Simulation summary

| Formula | Space group | System | Theory | Remark | Surface energy [J/m^2] |
|---|---|---|---|---|---|
| rhombohedral CdSb$_2$Se$_2$S$_2$ (0001) | R-3m, No. 166 | - | r2SCAN+D4 | - | 0.13 |
| Cs8Rb3O4 | P-3m1 | (10-13) surface | r2SCAN+rVV10 | - | 0.14 |
| Co3NiB2 | Pma2 | (100) surface | r²SCAN | - | 2.79 |
| monoclinic silver bismuth oxide AgBi$_3$O$_6$ (011) | P2$_1$/c, No. 14 | - | r²SCAN | perhaps lowered by a distortion | 0.53 |
| Rh4Zn3Al | Im-3m | (310) surface | GGA-PBEsol | - | 2.40 |
| BaBi3O4TeI | Pmn21 | (120) surface | r²SCAN | perhaps lowered by a distortion | 0.36 |
| cubic Sr$_4$LiB$_3$P$_6$ (111) | Im-3m, No. 229 | - | r²SCAN | may be polar | 0.74 |
| monoclinic BeB$_2$CN$_4$ (001) | Cm, No. 8 | - | r2SCAN+rVV10 | - | 0.20 |